Simulation summary

compound  symmetry  system  method  result
Ir-Al compound Ir7Al  No. 225  (110) surface plane  r²SCAN  work function φ 4.9 eV
K3GeTe3  No. 15  (010) surface plane  the study of adsorption in HSE06+D4 (starting from r2SCAN+rVV10's structures)  E_ads of CO (HSE06+D4) -0.30 eV
Cu16In7SbO32  No. 5  -  r2SCAN+U  largest atomic magnetic moment 0.63 μB; magnetization 0.00 T; ferromagnetic stabilization energy relative to the lowest competing magnetic order -3 meV per magnetic atom
calcium lutetium zirconium nitride (CaLu2ZrN4)  No. 65  -  r2SCANh  formation enthalpy -1.9 eV atom⁻¹
stannite Cu2HgSiTe4  No. 121  face: (0 0 1)  r2SCAN+rVV10, with faces that a learned potential relaxed and DFT didn't  E_form of a 5 nm particle from MLFF-relaxed slabs not re-relaxed in DFT -0.021 eV atom⁻¹
K2HfSe3  Cmc21  (311) surface  r2SCAN+rVV10  surface formation energy 0.4 J/m²
Al5O3N3  No. 25  -  r²SCAN  K_0 134 GPa
A15 Nb3Ir  -  (221) surface plane  r2SCAN+rVV10  surface formation energy 3.2 J/m²
zirconium vanadium carbide (Zr2V2C3)  No. 12  dilute S impurity  r²SCAN  C-site substitutional solution enthalpy of S -1.32 eV; ΔH_sol(S on C site) at saturation 2.21 eV; volume change per S atom substituting for C 9.8 Å3
potassium bismuth oxide (KBiO2)  No. 15  gap: HSE06, wavelength: 589, thickness: 500  r²SCAN  computed Kane energy parameter of the lowest vertical band-to-band transition 0.00 eV
strontium niobium oxide (Sr4Nb3O10)  No. 139  -  r2SCAN+rVV10  modulus of rigidity (G) 79 GPa; Young's modulus 206 GPa
Ba2GeSb4S10  No. 135  -  r2SCAN+rVV10  formation enthalpy -0.9 eV atom⁻¹
radium scandium oxide (Ra3Sc2O6)  No. 139  -  r²SCAN  formation enthalpy -3.2 eV atom⁻¹
Ra-Ag compound RaAg  No. 194  -  r2SCAN+rVV10  density ρ 6.40 g/cm³; E_hull (compound itself excluded from the hull) 12 meV per atom; cohesive energy (E_coh) 2.59 eV atom⁻¹; density of states at the Fermi level 0.48 per eV per atom
strontium gold scandium oxide (Sr20Au7ScO32)  No. 121  -  r2SCANh  computed band gap E_g 2.8 eV
ordered Ag2Te0.5S2.5  No. 8  -  r2SCAN+rVV10  formation enthalpy 0.0 eV atom⁻¹